Simulation summary

crystal	space group	case	functional	E_form (EF at midgap) [eV]
O9 P2 Sr2 Ti1	Cc	Va_Sr, Wyckoff position 4a at (-0.0, 0.04, -0.0), chemical potentials most favourable to the defect	r2SCAN with HSE06 band edges	1.93